First-principles data

1. tetragonal P4mm PbZr₀.₅Ti₀.₅O₃(001) ferroelectric capacitor with Au(001) electrodes under short-circuit boundary conditions, 17 cation planes thick, ending in (Zr,Ti)O2, ordered alloy, fcc Au strained to fit the film, abrupt single-domain model: PBEsol on r²SCAN+rVV10 geometries (remark: not checked against measurements; sensitive to the k-mesh) out-of-plane electric field in the film (negative when opposite to the polarization) -3.4 MV/cm
2. 4H-SiC in P6₃mc, boron–sulfur complex (B_{Si}–S_{C}), in its lowest form at each charge: DD-r²SCAN (remark: not checked against measurements) defect relaxation volume for q = 0 3.3 Å^3, rate of change of formation energy with (001) in-plane biaxial tensile strain at charge 0 -58 meV/%, lowest slope of formation energy vs. tensile strain among defect orientations, uniaxial stress along [100], charge 0 -27 meV/%, strain derivative of the defect formation energy for uniaxial stress along [100] (tensile strain positive), charge state 0, maximum over defect orientations -16 meV/%
3. W in Pm-3n, C trapped at a vacancy, the lowest of the inequivalent W sites, C next to 6 W: PBEsol on rescaled r²SCAN geometries (remark: not checked against measurements) interstitial C–vacancy binding energy without zero-point correction (positive = attractive) 1.92 eV, C–vacancy binding energy (relative to interstitial C, positive for attraction, with r2SCAN ZPE correction) 1.96 eV
4. adsorbate-free AlAs(001)-c(4×4)β, reaction PH2C(CH3)3(g) → PHC(CH3)3* + H* (dissociative adsorption) at the two atoms of one dimer (bare As and bare As), the dimer is the middle one of its block, 1.28 nm² cell: r²SCAN+rVV10 (remark: not checked against measurements; other bonds change too) final-state energy referenced to the separated reactants 0.91 eV
5. ordered ZnSe₀.₂₅S₀.₇₅ in P4̄3m, aluminum interstitial, an ordered alloy: DD-RSH-CAM distance between Al and its nearest neighbor S in the +3 charge state 2.23 Å, distance between Al and its nearest neighbor S in the -1 charge state 2.20 Å
6. the reaction CH3CHCHC(CH3)O* → CH3CCHC(CH3)O* + H* on Co/Si-terminated CoSi2(110): harmonic transition-state theory on rev-vdW-DF2 (remark: this method missed its lab check on barriers) base-10 logarithm of the forward reaction rate constant in s⁻¹ at 200 °C 4.8, base-10 logarithm of the forward reaction rate constant in s⁻¹ at 300 °C 6.3, base-10 logarithm of the forward reaction rate constant in s⁻¹ at 400 °C 7.4, log10 of the reverse reaction rate per site in s⁻¹ at unit coverages and 300 °C 6.6, log10 of the probability of reaction per surface impingement from the gas at 300 °C 0.0
7. nickel at the symmetric [1̄11] tilt boundary Σ13 (431) of bcc molybdenum, 0.99 solute atoms per nm²: r2SCAN meta-GGA (remark: this method missed its lab check) min. E_seg, E(most stable segregation site) − E(most stable site in bulk Mo) -1.06 eV
8. amorphous phase of In-Ga-Zn-O with 1:4:1 cation stoichiometry, In atom (with a share of the trapped electrons; neighbours O at 2.22, 2.31, 2.32 and 2.45 Å; nearest metal In at 2.84 Å; 3.53 Å from the defect) at interstitial H (charge -1; as a hydroxyl; nearest metals Zn at 2.7 Å, In at 2.7 Å, In at 3.1 Å, Zn at 3.2 Å and Ga at 3.3 Å): r2SCAN meta-GGA (remark: such values missed their lab check, which had only other elements; a learned potential made the glass; metals trap two of the electrons, and in HSE06 such forms are almost never as stable as charge +1) C_Q(¹¹⁵In) -328 MHz, electric-field-gradient (EFG) asymmetry η 0.55
9. Ti2AlN in P63/mmc, Nb migration by the vacancy mechanism, on Al's site, paired with a vacancy of Al: optB86b-vdW on r²SCAN geometries (remark: the same calculation in r2SCAN missed its lab check; diffusion in real samples may be far faster) diffusion activation energy at the equilibrium vacancy concentration, bulk Al reference 3.97 eV
10. clean Si₀.₅Ge₀.₅(100)-p(2×2) with buckled dimers, Si atom (in ClH2Si; bonded to 2 H and Cl, and to Ge of the surface) of reacted SiH2Cl2 (split into ClH2Si (on Ge) and Cl (on Si)), coverage 0.82 per nm²: r²SCAN on r²SCAN+rVV10 geometries (remark: one random arrangement of the alloy; other products may be lower) ground-state partial charge on Si from Bader analysis 2.12 e, Bader charge on core-ionised Si, counting the hole's positive charge 1.26 e, Bader electrons gained by the adsorbate upon core-hole creation (overestimates the charge transfer) 0.74
11. H-terminated Ge(100)-(2×1) (one H per dimer atom), ordered monolayer of the alkene C8H3F5 (Ge-H* + R-CH=CH2 → Ge-CH2CH2R*, R = pentafluorophenyl), 3.13 molecules per nm², 2 per cell: BEEF-vdW on rev-vdW-DF2 geometries (remark: not checked against measurements) ΔE_rxn per molecule (vs uncoated surface + gas, negative if favourable) -1.44 eV
12. AlN(0001), with three F for every four top Al atoms, Al atom (bonded to 3 Cl, and to 2 F of the surface) of intact adsorbed AlCl3, coverage 1.00 per nm²: r²SCAN ΔSCF on r²SCAN+rVV10 geometries (remark: its lab check passed, but had no case like this; the slab has an unscreened polarization field; partly dissociated, with a bond stretched by over 18%; the slab's own field lowers the top's lines by roughly 0.55 eV against the substrate's; at best metastable, as a reacted form is lower; a bond of the surface opens) ΔBE(Al 2p3/2) vs. the substrate peak 2.42 eV, initial-state term of ΔEB(Al 2p3/2) relative to the substrate line 1.71 eV